First-principles data

* monoclinic HfO2(001) hydroxylated to 7.6 bridged OH groups/nm², F atom (bonded to Hf of the surface; accepting an H bond from O) of reacted XeF2 (split into Xe (with no bond to the surface) and 2 × F (on Hf)), coverage 0.95 per nm²: PBEsol ΔSCF on r2SCAN+rVV10 geometries (remark: not checked against measurements; other products may be lower) ΔBE(F 1s) vs. F bonded to Xe in XeF2(g) -2.98 eV
* Ru(0001)-(2×2) with 0.25 ML of O in hcp sites, F atom (bonded to C, and to Ru of the surface) of intact adsorbed CH3F, coverage 0.99 per nm²: RPBE ΔSCF on r2SCAN+rVV10 geometries (remark: not checked against measurements) F 1s binding energy shift relative to F bonded to C in gas-phase CH3F (work function of the adsorbate-free surface added) -1.38 eV
* Cl–Si(100)(2×1) with one Si–Cl bond per dimer atom, F atom (in F5Ta; bonded to Ta; F-Ta 1.87 Å; one of 3 alike) of reacted TaF5 (turned into ClF5Ta (with Cl from the slab, on Si)), coverage 0.85 per nm²: r2SCAN ΔSCF on r2SCAN+rVV10 geometries (remark: not checked against measurements; other products may be lower) EB(F 1s) minus mean EB of the 5 F bonded to Ta in gaseous TaF5 -2.39 eV, initial-state contribution to the F 1s core-level shift relative to F bonded to Ta in gaseous TaF5, a mean over 5 such atoms -0.73 eV, screening-induced part of the F 1s core-level shift relative to the average of 5 F atoms bonded to Ta in free TaF5 molecules -1.66 eV
* β-phase Ga2O3 (010) facet with a hydroxyl layer of 5.8 terminally bound and 5.8 bridge-bonded OH per nm², F atom (in F5W; bonded to W) of the adsorbed product of the step O-H* + WF6 → O-WF5* + HF, coverage 0.73 per nm²: PBEsol ΔSCF on r2SCAN+rVV10 geometries (remark: not checked against measurements; the product may have lower forms; less sure, as electrons probably drifted into a level that the hole pulls down) ΔBE(F 1s) vs. F bonded to W in WF6(g) -3.33 eV